When Ti(C2H4)(CH3)Cl2 adsorbed on Al-terminated γ-TiAl(110) is calculated with r2SCAN+rVV10//rev-vdW-DF2 (remark: the same calculation in rev-vdW-DF2 missed its lab check; the slab's lower magnetic state isn't used), the formation energy (against Ti(s), CH4(g), HCl(g) and H2(g)) is -2.05 eV.

When the reaction Mo(NMe2)4 → C8H23MoN4* + H* (by C-H scission, on the surface's metal atoms; Mo(NMe2)4 = tetrakis(dimethylamido)molybdenum) at a full inhibitor layer of aniline (bound by aniline → C6H6N* + ½ H2; 4.5 per nm²), less one molecule per cell, on bare TiN(100) (1.78 nm² cell) is calculated with r2SCAN+rVV10 (remark: not checked against measurements; other bonds change too), the reaction energy (from the separated reactants to the adsorbed products) is 0.34 eV.

When bis(ethylcyclopentadienyl)ruthenium adsorbed on a full inhibitor layer of (dimethylamino)trimethylsilane (bound by SiMe3(NMe2) + H* → SiC3H9* + C2H7N; 2.7 per nm²) on amorphous Al2O3 with 7.2 OH per nm² (1.11 nm² cell) is calculated with optB88-vdW//r2SCAN+rVV10 (remark: not checked against measurements; one patch of a glass that a learned potential made; the slab has a lower form), the molecular adsorption energy (negative if bound) is -1.05 eV.

When an O atom (bonded to 1 In and 3 Zn at 1.98 to 2.21 Å) in In-Ga-Zn oxide (amorphous, 5:1:6 metal atomic ratio) (defect-free, quenched sample 1) is calculated with r2SCAN (remark: such values missed their lab check; a learned potential made the glass), the quadrupole coupling C_Q of ¹⁷O is 3.37 MHz and the field-gradient asymmetry η is 0.56.

We ran scalar-relativistic r2SCAN on an isolated neutral Cd–Os atom pair (lowest electronic state found, the interaction energy over the bare nuclei's repulsion) (remark: not checked against measurements) and found that its screening function (0.4 Å apart) is 0.0617, its screening function (0.45 Å apart) is 0.0480, its screening function (0.5 Å apart) is 0.0380, its screening function (0.6 Å apart) is 0.0249, its screening function (0.7 Å apart) is 0.0166 and its screening function (0.8 Å apart) is 0.0111.

We ran r2SCAN on a Ga atom (bonded to 5 O; 3.56 Å from the defect) at an O vacancy holding one H (charge +1; as H on metal; the missing O was bonded to 1 In and 2 Ga; nearest metals Ga at 1.8 Å, In at 2.2 Å, Ga at 2.9 Å, Ga at 3.4 Å and Ga at 3.6 Å) in In-Ga-Zn oxide (amorphous, 2:3:1 metal atomic ratio) (remark: such values missed their lab check; a learned potential made the glass; includes a lasting rearrangement of the glass) and found that its quadrupole coupling C_Q of ⁷¹Ga is 10.6 MHz and its field-gradient asymmetry η is 0.28.

We ran r2SCAN on a Zn atom (bonded to 4 O; 3.25 Å from the defect) at interstitial H (charge -1; as a hydroxyl; nearest metals Zn at 2.7 Å, In at 2.8 Å, Ga at 2.8 Å, In at 3.0 Å and Zn at 3.1 Å) in a-InGaZnO₄ (low density, 5.24 g/cc) (remark: not checked against measurements; a learned potential made the glass; metals trap two of the electrons, and in HSE06 such forms are almost never as stable as charge +1; includes a lasting rearrangement of the glass; without the cell's charged background, about 0.2 eV higher per unit of positive charge; with the core hole its sign may differ) and found that its initial-state Zn 1s binding-energy shift (relative to its element's mean in the defect-free film) is -0.34 eV and its initial-state Zn 1s binding-energy shift (relative to the same atom without the defect) is 0.01 eV.

We ran scalar-relativistic MP2 on an isolated neutral Ni–W atom pair (lowest electronic state found, classical scattering by the repulsive part of the potential, by centre-of-mass energy) (remark: not checked against measurements; less sure, as one determinant describes the pair poorly; far from CCSD(T), as second order isn't enough) and found that its momentum-transfer cross section (at 100 eV) is 3.94 Å² and its momentum-transfer cross section (at 300 eV) is 2.64 Å².

When dissociative ionization of gaseous GeCl(NH₂)₃ to GeCl(NH₂)₂⁺ + NH₂ + 2e⁻ by electron impact is calculated with CCSD(T)//ωB97X-D3(BJ) (remark: not checked against measurements), the thermochemical threshold energy at 0 K is 10.57 eV.

We ran B2GP-PLYP-D3(BJ)//ωB97X-D3(BJ) on the gas-phase dissociative ionization e⁻ + SnCpCl3 → SnCpCl2⁺ + Cl + 2 e⁻ (remark: not checked against measurements) and found that its thermochemical threshold energy at 0 K is 10.91 eV.

We ran LAK on r2SCAN geometries on a Zn atom (neighbours O at 1.97, 1.98, 1.99 and 2.04 Å; H at 1.76 Å; nearest metal Zn at 2.77 Å; 1.76 Å from the defect) at interstitial H (charge 0; as H on metal; nearest metals Zn at 1.8 Å, Zn at 1.8 Å, Zn at 2.4 Å, Zn at 3.0 Å and Zn at 3.1 Å) in amorphous In-Zn oxide (In:Zn = 1:3) (remark: a learned potential made the glass; the structure isn't a minimum in HSE06; this form is never the stable one in HSE06) and found that its net s spin on the atom (in its PAW sphere) is -0.012 electrons, its net p spin on the atom (in its PAW sphere) is -0.009 electrons and its net d spin on the atom (in its PAW sphere) is 0.086 electrons.

We ran transition-state theory on CCSD(T)//PBE0-D3(BJ) on the gas-phase reaction TiCl3(OMe) → TiHCl3 + HCHO (remark: not checked against measurements; the saddle lies below the separated products) and found that its log10 of the high-pressure rate constant in s⁻¹ (200 °C) is -15.8, its log10 of the high-pressure rate constant in s⁻¹ (300 °C) is -10.6 and its log10 of the high-pressure rate constant in s⁻¹ (400 °C) is -6.9.

When germanium (100) surface, initially bare with p(2×2) buckled dimers, after adsorption of 0.8 × 10¹⁴ HBr molecules/cm² (1.28 nm² cell) is calculated with r2SCAN+rVV10, the number of broken back bonds in the cell is 0.0.

When wurtzite-structure GaN containing 16.7 at.% beryllium and 16.7 at.% silicon relative to total cations (stress-free, one quasi-random Ga32Be8Si8N48 cell) is calculated with r2SCAN+rVV10, the mean Born effective charge of Ga (perpendicular to c) is 2.62 e, the mean Born effective charge of Ga (along c) is 2.76 e, the mean Born effective charge of Be (perpendicular to c) is 1.84 e, the mean Born effective charge of Be (along c) is 1.91 e, the mean Born effective charge of Si (perpendicular to c) is 3.15 e and the mean Born effective charge of Si (along c) is 3.29 e.

We ran CCSD(T)//ωB97X-D3(BJ) on the gas-phase dissociative electron attachment e⁻ + WO2Me2 → WO2Me⁻ + CH3 (remark: not checked against measurements; some of this molecule's thresholds have a large triples correction) and found that its thermochemical threshold energy at 0 K is 1.50 eV.

When the reaction N-H* + Ru(EtCp)2 → N-Ru(EtCp)* + EtCpH (Ru(EtCp)2 = bis(ethylcyclopentadienyl)ruthenium) at a full inhibitor layer of HCOOH (bound by HCOOH + NH2* → CHO2* + NH3; 4.3 per nm²), less one molecule per cell, on a-Si₃N₄ slab terminated by NH₂ (4.3 nm⁻²) and NH (4.3 nm⁻²) (1.16 nm² cell, gas at 10 Pa) is calculated with transition-state theory on optB88-vdW//r2SCAN+rVV10 (remark: not checked against measurements; an unconfirmed saddle; crowded by its periodic images; its edge-sharing tetrahedra may be unusually reactive; one patch of a glass that a learned potential made; the separated products may be too high; the slab has a lower form; with estimated vibrations), the log10 of the net rate per site in s⁻¹, ignoring competing reactions (150 °C) is -20.5, the log10 of the net rate per site in s⁻¹, ignoring competing reactions (250 °C) is -16.6 and the log10 of the net rate per site in s⁻¹, ignoring competing reactions (350 °C) is -14.2.